optPBE-vdW run on TiFe2Co5 [I4/mmm], (100) surface, 9.6 Å film (remark: doubtful) finished: vacuum work function = 4.8 eV
LDA run on rhombohedral ThOI2 [#160], neutral Vac_I center (site 2 of 2), supercell of 28 atoms (remark: doubtful) finished: total magnetic moment per cell = 0.249 μ_B, largest local magnetic moment (spin contribution) = 0.017 μ_B
HISS run on MnAl6 [Cmcm], Pt substituting for Al (site 2 of 3), 1 in 24 finished: average DOS within approximately ±0.4 eV of the Fermi level = 0.179 states/eV per atom
HSE06+D3(BJ) run on monoclinic vanadium tin platinum sulfide (VSnPtS6) [#8] finished: largest local magnetic moment (spin contribution) = 1.287 μ_B, average DOS within approximately ±0.4 eV of the Fermi level = 0.108 states/eV per atom, spin polarization around the Fermi energy = 42.56 %
GGA-PBEsol run on tetragonal Nb-Pt-Pd compound Nb2PtPd9 [#123] finished: average DOS within approximately ±0.4 eV of the Fermi level = 0.514 states/eV per atom
HSE run on tetragonal Ag-In compound Ag8In [#139], (100) facet, slab thickness = 4.3 Å (remark: doubtful) finished: vacuum work function = 4.1 eV
mBEEF run on orthorhombic La-Ru-Ga compound La5Ru2Ga [#69], Pb_Ga center, on 1 of 4 sublattice sites finished: average DOS within approximately ±0.4 eV of the Fermi level = 0.852 states/eV per atom
r2SCAN+rVV10 run on La2Ni3Si2 [C2/m], (001) surface, 11.9 Å film finished: γ_surf = 1.6 J/m2